Calculated properties

Within r2SCAN+rVV10, F4GaIn (space group C2/c) is found to have a ⟨V_Bader⟩(In) of 33.0 Å3, a ⟨V_Bader⟩(Ga) of 6.6 Å3 and a ⟨V_Bader⟩(F) of 14.9 Å3.

Within r2SCAN+rVV10, Ba2BiInTe5 (space group Cmc21) is found to have an electron DOS effective mass of 0.23 m0, a 300 K effective density of conduction-band states NC of 2.8e+18 cm⁻³, a ΔE to next CB of 0.45 eV, a hole eff. mass of 0.65 m0, a density-of-states mass md* for holes of 2.1 m0 and an effective density of states at the valence band edge at 300 K of 7.7e+19 cm⁻³.

Within r2SCAN+rVV10, C5H12N8O8 (space group I-4) is found to have a distance to the convex hull of 570 meV atom⁻¹, a cohesive energy per atom of 4.06 eV per atom and a theoretical density of 1.89 g/cc.

Within r2SCAN+rVV10 shifted to the HSE06 gap, Cl6KNaPb2 (space group R3) is found to have an ordinary refractive index at 589 nm of 1.93 and a refractive index along the c axis at 589 nm of 1.91.